Computed values

crystal & space group & case & theory & remark & surface energy [J/m²] \\
\hline
Pt$_{2}$GeBi & Pbcm & (010) slab, film thickness 10.9 Å & HSE12 & doubtful: it includes the strain energy of another functional's geometry & 0.76 \\